DFT results

1. rhombohedral boron phosphide (space group #166): DFT-r2SCAN (remark: doubtful: it includes the strain energy of another functional's geometry) heat of formation -0.37 eV per atom; vs lab value: BP (cubic, F-43m): formation enthalpy = -27.6 kcal/mol (298 K)
2. rhombohedral Bi1 Li2 Nb1 O6 (space group #146), +3% (0001) biaxial strain: optB88-vdW energy relative to the unstrained structure 15.40 meV/atom, mean biaxial stress (tension positive) 6.106 GPa
3. monoclinic ordered Hf0.25Ti0.75N (space group #12), +4.5% (001) biaxial strain: DFT-PBE average DOS within approximately ±0.2 eV of the Fermi level 0.483 states/eV per atom, energy relative to the unstrained structure 62.25 meV/atom, mean biaxial stress (tension positive) 20.16 GPa
4. zinc(II) oxide, uniaxial strain ε = +0.75% along [11-20]: HSE06@PBE computed electronic band gap 2.57 eV; vs lab value: unstrained ZnO (hexagonal, P63mc): band gap = 3.35 eV
5. Pb4S3Se (space group Cmmm): HSE06@PBE computed electronic band gap 0.56 eV
6. hexagonal Ni1 Zn1 (space group #187): DFT-PBEsol computed electronic band gap 0.00 eV
7. hexagonal Ga1 Sb1 Tl6 (space group #187): r2SCAN+SOC (remark: doubtful: it includes the strain energy of another functional's geometry) heat of formation 0.09 eV per atom
8. tetragonal Mo1 O6 Re1 (space group #123), -2% (001) biaxial strain: CHGNet 0.3.0 (machine-learned potential) volume 13.5 A^3/atom
9. trigonal Cd1 Mn2 Te3 (space group #156): DFT-HSE06 largest atomic spin magnetic moment 4.429 Bohr magnetons
10. perovskite cesium cadmium fluoride, uniaxial strain ε = +3.6% along [001]: PBE+D3 me* 0.39 mₑ
11. cubic barium yttrium tantalate (space group #225): LAK heat of formation -3.55 eV per atom
12. GaAl5As6 (space group Pmm2), +2% uniaxial strain along [010]: PBE0@PBE computed smallest direct gap 2.554 eV
13. Mn2ZrTiO6 (space group R3): LDA+U net spin moment 0.00 Bohr magnetons per atom
14. hexagonal titanium orthosilicate (space group #187), uniaxial strain ε = +0.5% along [11-20]: DFT-PBE volume 20.9 A^3/atom
15. ordered ZrS0.5Se1.5, two-dimensional (2D) nanosheet: DFT (LDA) ionization energy 5.79 eV
16. monoclinic ordered Al2Se1.5Te1.5 (space group #10), +0.75% (001) biaxial strain: PBE+D3(BJ) longest Te–X distance (X = first-shell neighbor) 2.876 Å, strain component in the direction normal to (001) -0.909 %